[DFT (r2SCAN)] RuGaAl (I4mm): density = 7.95 g/cc, signed distance to the hull of all other phases (positive above) = 31 meV per atom, atomisation energy per atom = 4.82 eV/atom, density of states at the Fermi level = 0.06 per eV per atom
[DFT (r2SCAN)] Ca4NiAu7 (Pm, #6): computed electronic band gap = 0.0 eV
[r2SCAN+rVV10] NaNbMo3Se6S2 (P6_3/mmc, #194): magnetic moment per atom = 0.0 μB/atom
[DFT (r2SCAN)] IrAl2 (I4/mmm, #139): formation enthalpy = -0.8 eV/atom
[hybrid DFT (HSE06)] PbS (Pnma): computed minimum direct band gap = 1.75 eV; vs lab value: PbS (rocksalt, Fm-3m): smallest direct gap = 0.41 eV (300 K)
[DFT (r2SCAN)] Zr8Ge8Sb2AsTe5 (Cmm2, #35): elastic shear modulus = 65 GPa, tensile modulus = 160 GPa
[hybrid DFT (HSE06)] Li7NbO6 (R3, #146): formation enthalpy = -2.2 eV/atom
[DFT (r2SCAN)] Ca3Hf5C5O3 (P4/mmm, #123): elastic shear modulus = 140 GPa, tensile modulus = 333 GPa
[r2SCAN+rVV10] KY(C2O4)2·4H2O (I4_1/a, #88): computed electronic band gap = 3.9 eV
[DFT (r2SCAN)] MnSc14HfO24 (P-1, #2): volume per atom = 12 Å3/atom
[DFT (r2SCAN)] Ti3N (R-3c, #167), (10-10) surface plane: WF = 3.2 eV
[hybrid DFT (HSE06)] MgBe2F6 (P4_32_12, #96): computed minimum direct band gap = 9.48 eV